NbVB2 (Amm2)
functional: HSE06
remark: without LO-TO splitting
highest zone-center phonon frequency: 724 cm⁻¹

MgCa₂S₃ (P3̄m1)
functional: PBEsol
remark: without LO-TO splitting
highest zone-center phonon frequency: 342 cm⁻¹

PbGa₂ZnN₄ (Pmm2)
functional: r2SCAN
remark: without LO-TO splitting
highest zone-center phonon frequency: 660 cm⁻¹

WAl₂O₆ (P3̄1m), at 5 GPa
functional: PBEsol
remark: without LO-TO splitting
highest zone-center phonon frequency: 881 cm⁻¹

Hg₅MgSe₄Te₂ (P3m1), on the lattice of MgCd5Se4Te2
functional: r2SCAN
remark: without LO-TO splitting
highest zone-center phonon frequency: 253 cm⁻¹

Hg₅Mg₂S₇ (R3m), +3% shear strain between [0001] and [1-100]
functional: PBEsol
remark: without LO-TO splitting
highest zone-center phonon frequency: 357 cm⁻¹

InY₂SbO₇ (Ama2)
functional: r2SCAN
remark: without LO-TO splitting
highest zone-center phonon frequency: 814 cm⁻¹

diindium pentatelluride (I4/m), -4.5% biaxial strain in the (001) plane
functional: LDA
remark: without LO-TO splitting
highest zone-center phonon frequency: 197 cm⁻¹